DFT results

formula & system & method & remark & result \\
\hline
OH-terminated amorphous HfO$_{2}$ (6.7 OH nm⁻²) & tricarbonyl(trimethylenemethane)ruthenium adsorbed on a full inhibitor layer of ethanol (bound by EtOH + OH* → C2H5O* + H2O; 5.9 per nm²), less one molecule per cell,, A = 1.19 nm² per cell & transition-state theory on HSE06-D3(BJ)//r²SCAN+rVV10 & not checked against measurements; one patch of a glass that a learned potential made; with estimated vibrations & Arrhenius activation energy of molecular desorption (250 °C) 0.57 eV; log10 of the rate constant of molecular desorption in s⁻¹ (150 °C) 10.7; log10 of the rate constant of molecular desorption in s⁻¹ (250 °C) 12.0; log10 of the rate constant of molecular desorption in s⁻¹ (350 °C) 12.9 \\
amorphous SiO2 with 4.1 OH per nm² & dimethylbis(methylcyclopentadienyl)hafnium adsorbed on a full inhibitor layer of acetic acid (bound by AcOH + OH* → C2H3O2* + H2O; 3.4 per nm²), 1.45 nm² cell & transition-state theory on HSE06-D3(BJ)//r²SCAN+rVV10 & not checked against measurements; one patch of a glass that a learned potential made; the slab has a lower form; with estimated vibrations & Arrhenius activation energy of molecular desorption (250 °C) 0.84 eV; log10 of the rate constant of molecular desorption in s⁻¹ (150 °C) 8.4; log10 of the rate constant of molecular desorption in s⁻¹ (250 °C) 10.3; log10 of the rate constant of molecular desorption in s⁻¹ (350 °C) 11.6 \\
clean TiN(100) & MoCl5 adsorbed on a full inhibitor layer of trimethoxy(phenyl)silane (bound by SiPh(OMe)3 → SiC8H11O2* + CH3O*; 1.1 per nm²), A = 1.78 nm² per cell & transition-state theory on r²SCAN+rVV10 & not checked against measurements; its electronic state is in doubt; with estimated vibrations & Arrhenius activation energy of molecular desorption (400 °C) 7.02 eV; log10 of the prefactor of molecular desorption in s⁻¹ (400 °C) 19.3; log10 of the rate constant of molecular desorption in s⁻¹ (250 °C) -48.3; log10 of the rate constant of molecular desorption in s⁻¹ (400 °C) -33.3; log10 of the rate constant of molecular desorption in s⁻¹ (550 °C) -23.7 \\
amorphous Si$_{3}$N$_{4}$ with surface densities of 4.3 NH$_{2}$ and 4.3 NH per nm² & 1-octanethiol adsorbed, A = 2.33 nm² per cell & transition-state theory on rev-vdW-DF2//r²SCAN+rVV10 & not checked against measurements; one patch of a glass that a learned potential made; the slab has a lower form & Arrhenius activation energy of molecular desorption (250 °C) 0.86 eV; log10 of the rate constant of molecular desorption in s⁻¹ (150 °C) 9.0; log10 of the rate constant of molecular desorption in s⁻¹ (250 °C) 11.0; log10 of the rate constant of molecular desorption in s⁻¹ (350 °C) 12.3 \\
bare Ru(0001) & tricarbonyl(1,3-cyclohexadiene)ruthenium adsorbed on a full inhibitor layer of bis(dimethylamino)dimethylsilane (bound by SiMe2(NMe2)2 → SiC6H17N2* + ½ H2; 1.9 per nm²), less one molecule per cell,, 1.57 nm² cell & transition-state theory on rev-vdW-DF2//r²SCAN+rVV10 & not checked against measurements; with estimated vibrations & Arrhenius activation energy of molecular desorption (250 °C) 3.24 eV; log10 of the rate constant of molecular desorption in s⁻¹ (150 °C) -17.7; log10 of the rate constant of molecular desorption in s⁻¹ (250 °C) -10.3; log10 of the rate constant of molecular desorption in s⁻¹ (350 °C) -5.3 \\
bare tungsten(110) & bis(ethylcyclopentadienyl)ruthenium adsorbed on a full inhibitor layer of butanal (bound by butanal → C4H7O* + ½ H2; 4.0 per nm²), less one molecule per cell,, A = 1.48 nm² per cell & transition-state theory on optB88-vdW//r²SCAN+rVV10 & not checked against measurements; with estimated vibrations & Arrhenius activation energy of molecular desorption (250 °C) 0.99 eV; log10 of the rate constant of molecular desorption in s⁻¹ (150 °C) 6.4; log10 of the rate constant of molecular desorption in s⁻¹ (250 °C) 8.7; log10 of the rate constant of molecular desorption in s⁻¹ (350 °C) 10.2 \\
OH-terminated amorphous Al$_{2}$O$_{3}$ (7.2 OH nm⁻²) & Mo(CO)6 adsorbed on a full inhibitor layer of trichloro(propyl)silane (bound by Si(nPr)Cl3 + H* → SiC3H7Cl2* + HCl; 2.7 per nm²), A = 1.11 nm² per cell & transition-state theory on HSE06-D3(BJ)//r²SCAN+rVV10 & not checked against measurements; one patch of a glass that a learned potential made; the slab has a lower form; with estimated vibrations & Arrhenius activation energy of molecular desorption (250 °C) 0.67 eV; log10 of the rate constant of molecular desorption in s⁻¹ (150 °C) 8.4; log10 of the rate constant of molecular desorption in s⁻¹ (250 °C) 10.0; log10 of the rate constant of molecular desorption in s⁻¹ (350 °C) 11.0 \\
bare molybdenum(110) & pyrrole adsorbed, A = 1.12 nm² per cell & transition-state theory on rev-vdW-DF2//r²SCAN+rVV10 & this method missed its lab check on desorption & Arrhenius activation energy of molecular desorption (250 °C) 2.25 eV; log10 of the rate constant of molecular desorption in s⁻¹ (150 °C) -8.3; log10 of the rate constant of molecular desorption in s⁻¹ (250 °C) -3.2; log10 of the rate constant of molecular desorption in s⁻¹ (350 °C) 0.3; log10 of the rate constant of molecular desorption in s⁻¹ (450 °C) 2.7 \\
clean NiSi(010) (Pnma setting, b the shortest axis) & tricarbonyl(trimethylenemethane)ruthenium adsorbed on a full inhibitor layer of (dimethylamino)trimethylsilane (bound by SiMe3(NMe2) → SiC5H14N* + ½ H2; 0.9 per nm²), A = 1.13 nm² per cell & transition-state theory on optB88-vdW//r²SCAN+rVV10 & not checked against measurements; the slab has a lower form; with estimated vibrations & Arrhenius activation energy of molecular desorption (250 °C) 0.88 eV; log10 of the rate constant of molecular desorption in s⁻¹ (150 °C) 9.2; log10 of the rate constant of molecular desorption in s⁻¹ (250 °C) 11.2; log10 of the rate constant of molecular desorption in s⁻¹ (350 °C) 12.6 \\